Computed values

Calculations on Sb on the Se site (site 2 of 3) in trigonal ordered MoSe1.5Te0.5 in P3m1 (under -1.5% of biaxial strain in the (0001) plane, 1 in 27) with PET-OMAD-S+D3(BJ) (machine-learned potential) yield a substitution energy of 1.36 eV.
Calculations on Zn on the Pt site (site 3 of 4) in monoclinic Pt4MoNbSi6 in Pm (1 in 8) with PET-OMat-S (machine-learned potential) yield a substitution energy of 1.67 eV.